Computed values

formula; symmetry; case; functional; result
orthorhombic zinc gold indium telluride (Zn2AuInTe4); Pmn21, orthorhombic; -; AMSET without the carriers' screening of phonons (r²SCAN's bands fitted to HSE06's, with spin-orbit coupling); "μ_h (AMSET, 600 K) 36 cm²/Vs; peak thermoelectric power factor (PF) for holes calculated with AMSET at 600 K 13.3 μW/(cm K²); p-type Seebeck coefficient S (10¹⁹ cm⁻³, 600 K, AMSET) 342 μV K⁻¹; figure of merit zT at 600 K and optimal hole doping, using an assumed value of κ_l 0.51; μ_h (AMSET, 600 K, second-best axis) 33 cm²/Vs; Fröhlich scattering rate for holes in the pristine material at 600 K 81.3 per ps"
AgGaTe2; I-42d; temperature: 600, bands: hse06, carriers: holes, doping: 19; AMSET without the carriers' screening of phonons (r²SCAN's bands fitted to HSE06's, with spin-orbit coupling); "μ_h (AMSET, 600 K) 58 cm²/Vs; μ_h (AMSET, 600 K, second-best axis) 53 cm²/Vs; relative contribution of polar optical phonons to hole scattering in the pure crystal at 600 K 92 %; Fröhlich scattering rate for holes in the pristine material at 600 K 57.4 per ps; hole drift mobility μ computed using AMSET at a carrier density of 10¹⁹ cm⁻³ and 600 K 43 cm²/Vs; σ (p = 10¹⁹ cm⁻³, 600 K, AMSET) 69 S/cm"
orthorhombic Cu3HgZn2GaSiTe8; P222, orthorhombic; -; AMSET without the carriers' screening of phonons (r²SCAN's bands fitted to HSE06's, with spin-orbit coupling); "μ_h (AMSET, 600 K) 52 cm²/Vs; peak thermoelectric power factor (PF) for holes calculated with AMSET at 600 K 15.2 μW/(cm K²); p-type Seebeck coefficient S (10¹⁹ cm⁻³, 600 K, AMSET) 352 μV K⁻¹; figure of merit zT at 600 K and optimal hole doping, using an assumed value of κ_l 0.65; μ_h (AMSET, 600 K, second-best axis) 52 cm²/Vs; Fröhlich scattering rate for holes in the pristine material at 600 K 62.9 per ps"
rhombohedral barium cerium arsenide (BaCeAs2); R-3m, rhombohedral; temperature: 600, bands: hse06, carriers: holes, doping: 19; AMSET without the carriers' screening of phonons (r²SCAN's bands fitted to HSE06's, with spin-orbit coupling); "μ_h (AMSET, 600 K) 14 cm²/Vs; μ_h (AMSET, 600 K, second-best axis) 16 cm²/Vs; relative contribution of polar optical phonons to hole scattering in the pure crystal at 600 K 97 %; Fröhlich scattering rate for holes in the pristine material at 600 K 143.9 per ps; hole drift mobility μ computed using AMSET at a carrier density of 10¹⁹ cm⁻³ and 600 K 13 cm²/Vs; σ (p = 10¹⁹ cm⁻³, 600 K, AMSET) 20 S/cm"
PbI2; P63/mmc; temperature: 600, bands: hse06, carriers: holes, doping: 19; AMSET without the carriers' screening of phonons (r²SCAN's bands fitted to HSE06's, with spin-orbit coupling); "μ_h (AMSET, 600 K) 2 cm²/Vs; μ_h (AMSET, 600 K, second-best axis) 2 cm²/Vs; relative contribution of polar optical phonons to hole scattering in the pure crystal at 600 K 92 %; Fröhlich scattering rate for holes in the pristine material at 600 K 522.3 per ps; hole drift mobility μ computed using AMSET at a carrier density of 10¹⁹ cm⁻³ and 600 K 2 cm²/Vs; σ (p = 10¹⁹ cm⁻³, 600 K, AMSET) 3 S/cm"
HgIn2Te4; P-42c; temperature: 600, bands: hse06, carriers: holes, doping: 19; AMSET without the carriers' screening of phonons (r²SCAN's bands fitted to HSE06's, with spin-orbit coupling); "μ_h (AMSET, 600 K) 17 cm²/Vs; μ_h (AMSET, 600 K, second-best axis) 17 cm²/Vs; relative contribution of polar optical phonons to hole scattering in the pure crystal at 600 K 92 %; Fröhlich scattering rate for holes in the pristine material at 600 K 131.1 per ps; hole drift mobility μ computed using AMSET at a carrier density of 10¹⁹ cm⁻³ and 600 K 15 cm²/Vs; σ (p = 10¹⁹ cm⁻³, 600 K, AMSET) 24 S/cm"
monoclinic copper silver phosphide (CuAgP4); P21/c, monoclinic; temperature: 600, bands: hse06, carriers: holes, doping: 19; AMSET without the carriers' screening of phonons (r²SCAN's bands fitted to HSE06's, with spin-orbit coupling); "μ_h (AMSET, 600 K) 267 cm²/Vs; μ_h (AMSET, 600 K, second-best axis) 277 cm²/Vs; relative contribution of polar optical phonons to hole scattering in the pure crystal at 600 K 84 %; Fröhlich scattering rate for holes in the pristine material at 600 K 10.8 per ps; hole drift mobility μ computed using AMSET at a carrier density of 10¹⁹ cm⁻³ and 600 K 138 cm²/Vs; σ (p = 10¹⁹ cm⁻³, 600 K, AMSET) 222 S/cm"
monoclinic mercury nickel oxide (Hg2Ni3O8); C2/m, monoclinic; temperature: 600, bands: hse06, carriers: holes, doping: 19; AMSET without the carriers' screening of phonons (r²SCAN's bands fitted to HSE06's, with spin-orbit coupling); "μ_h (AMSET, 600 K) 3 cm²/Vs; μ_h (AMSET, 600 K, second-best axis) 4 cm²/Vs; relative contribution of polar optical phonons to hole scattering in the pure crystal at 600 K 94 %; Fröhlich scattering rate for holes in the pristine material at 600 K 195.2 per ps; hole drift mobility μ computed using AMSET at a carrier density of 10¹⁹ cm⁻³ and 600 K 3 cm²/Vs; σ (p = 10¹⁹ cm⁻³, 600 K, AMSET) 4 S/cm"
monoclinic rubidium rhodium sulfide (RbRh5S8); C2/m, monoclinic; temperature: 600, bands: hse06, carriers: holes, doping: 19; AMSET without the carriers' screening of phonons (r²SCAN's bands fitted to HSE06's, with spin-orbit coupling); "μ_h (AMSET, 600 K) 8 cm²/Vs; μ_h (AMSET, 600 K, second-best axis) 4 cm²/Vs; relative contribution of polar optical phonons to hole scattering in the pure crystal at 600 K 94 %; Fröhlich scattering rate for holes in the pristine material at 600 K 146.0 per ps; hole drift mobility μ computed using AMSET at a carrier density of 10¹⁹ cm⁻³ and 600 K 8 cm²/Vs; σ (p = 10¹⁹ cm⁻³, 600 K, AMSET) 12 S/cm"
cubic yttrium rhodium telluride (YRhTe); F-43m, cubic; temperature: 600, bands: hse06, carriers: holes, doping: 19; AMSET without the carriers' screening of phonons (r²SCAN's bands fitted to HSE06's, with spin-orbit coupling); "μ_h (AMSET, 600 K) 204 cm²/Vs; μ_h (AMSET, 600 K, second-best axis) 204 cm²/Vs; relative contribution of polar optical phonons to hole scattering in the pure crystal at 600 K 98 %; Fröhlich scattering rate for holes in the pristine material at 600 K 31.8 per ps; hole drift mobility μ computed using AMSET at a carrier density of 10¹⁹ cm⁻³ and 600 K 149 cm²/Vs; σ (p = 10¹⁹ cm⁻³, 600 K, AMSET) 239 S/cm"
tetragonal HgAsP; P41212, tetragonal; temperature: 600, bands: hse06, carriers: holes, doping: 19; AMSET without the carriers' screening of phonons (r²SCAN's bands fitted to HSE06's, with spin-orbit coupling); "μ_h (AMSET, 600 K) 46 cm²/Vs; μ_h (AMSET, 600 K, second-best axis) 33 cm²/Vs; relative contribution of polar optical phonons to hole scattering in the pure crystal at 600 K 95 %; Fröhlich scattering rate for holes in the pristine material at 600 K 85.0 per ps; hole drift mobility μ computed using AMSET at a carrier density of 10¹⁹ cm⁻³ and 600 K 41 cm²/Vs; σ (p = 10¹⁹ cm⁻³, 600 K, AMSET) 66 S/cm"
cubic lanthanum gold antimonide (La3Au3Sb4); I-43d, cubic; temperature: 600, bands: hse06, carriers: holes, doping: 19; AMSET without the carriers' screening of phonons (r²SCAN's bands fitted to HSE06's, with spin-orbit coupling); "μ_h (AMSET, 600 K) 40 cm²/Vs; μ_h (AMSET, 600 K, second-best axis) 40 cm²/Vs; relative contribution of polar optical phonons to hole scattering in the pure crystal at 600 K 93 %; Fröhlich scattering rate for holes in the pristine material at 600 K 36.4 per ps; hole drift mobility μ computed using AMSET at a carrier density of 10¹⁹ cm⁻³ and 600 K 34 cm²/Vs; σ (p = 10¹⁹ cm⁻³, 600 K, AMSET) 54 S/cm"
CuAuGaAlTe4; I-4; temperature: 600, bands: hse06, carriers: holes, doping: 19; AMSET without the carriers' screening of phonons (r²SCAN's bands fitted to HSE06's, with spin-orbit coupling); "μ_h (AMSET, 600 K) 74 cm²/Vs; μ_h (AMSET, 600 K, second-best axis) 71 cm²/Vs; relative contribution of polar optical phonons to hole scattering in the pure crystal at 600 K 92 %; Fröhlich scattering rate for holes in the pristine material at 600 K 45.1 per ps; hole drift mobility μ computed using AMSET at a carrier density of 10¹⁹ cm⁻³ and 600 K 57 cm²/Vs; σ (p = 10¹⁹ cm⁻³, 600 K, AMSET) 91 S/cm"
trigonal lead bismuth telluride (PbBiTe4); P-3m1, trigonal; temperature: 600, bands: hse06, carriers: holes, doping: 19; AMSET without the carriers' screening of phonons (r²SCAN's bands fitted to HSE06's, with spin-orbit coupling); "μ_h (AMSET, 600 K) 26 cm²/Vs; μ_h (AMSET, 600 K, second-best axis) 30 cm²/Vs; relative contribution of polar optical phonons to hole scattering in the pure crystal at 600 K 81 %; Fröhlich scattering rate for holes in the pristine material at 600 K 122.8 per ps; hole drift mobility μ computed using AMSET at a carrier density of 10¹⁹ cm⁻³ and 600 K 25 cm²/Vs; σ (p = 10¹⁹ cm⁻³, 600 K, AMSET) 73 S/cm"
triclinic ScSeS; P-1, triclinic; -; AMSET without the carriers' screening of phonons (r²SCAN's bands fitted to HSE06's, with spin-orbit coupling); "μ_h (AMSET, 600 K) 18 cm²/Vs; peak thermoelectric power factor (PF) for holes calculated with AMSET at 600 K 13.2 μW/(cm K²); p-type Seebeck coefficient S (10¹⁹ cm⁻³, 600 K, AMSET) 413 μV K⁻¹; figure of merit zT at 600 K and optimal hole doping, using an assumed value of κ_l 0.56; μ_h (AMSET, 600 K, second-best axis) 13 cm²/Vs; Fröhlich scattering rate for holes in the pristine material at 600 K 173.9 per ps"
In4S3; C2/m; temperature: 600, bands: hse06, carriers: holes, doping: 19; AMSET without the carriers' screening of phonons (r²SCAN's bands fitted to HSE06's, with spin-orbit coupling); "μ_h (AMSET, 600 K) 7 cm²/Vs; μ_h (AMSET, 600 K, second-best axis) 5 cm²/Vs; relative contribution of polar optical phonons to hole scattering in the pure crystal at 600 K 94 %; Fröhlich scattering rate for holes in the pristine material at 600 K 346.4 per ps; hole drift mobility μ computed using AMSET at a carrier density of 10¹⁹ cm⁻³ and 600 K 7 cm²/Vs; σ (p = 10¹⁹ cm⁻³, 600 K, AMSET) 11 S/cm"